Calculated properties

BaCdGaGe2 (I-4m2)
functional: optPBE-vdW
average DOS within approximately ±0.2 eV of the Fermi level: 0.444 states/eV per atom

KIrSe2 (R3m)
functional: M11
calculated Eg (direct): 6.392 eV

CaAg3Ga2 (Cmmm), +2% biaxial strain in the (001) plane, other dimensions held
functional: DFT-r2SCAN
lowest zone-centre optic mode frequency (negative when imaginary): 52.95 1/cm

Ba2Pb3SnS6 (C2)
functional: DFT (LDA)
remark: doubtful
orientationally averaged effective hole mass (harmonic average): 0.457 m_e